stannite CdCu2SiTe4 in I-42m
functional: r²SCAN
change of the gap with temperature near 300 K at a fixed lattice, with r2SCAN's phonons: -0.126 meV/K

Al2BeN4Si in I-42m
functional: r²SCAN
change of the gap with temperature near 300 K at a fixed lattice, with r2SCAN's phonons: -0.292 meV/K